Calculated properties

formula; symmetry; theory; band gap by QSGW with the vertex [eV]; least direct gap by QSGW with the vertex [eV]
PdSeSr₂; R-3m; QSGW with the vertex; 1.65; 1.65